{"compound": "Ga8TeSe7", "space_group": "P1", "system": "Cl_Se (site 3 of 7), 1 in 14", "method": "DFT-LDA", "remark": "doubtful: the moment doesn't fit the electron count, so bands are partly filled on this k-mesh", "net magnetic moment of the simulation cell (spin only) [Bohr magnetons]": 0.548, "maximum spin magnetic moment on a single atom [Bohr magnetons]": 0.061}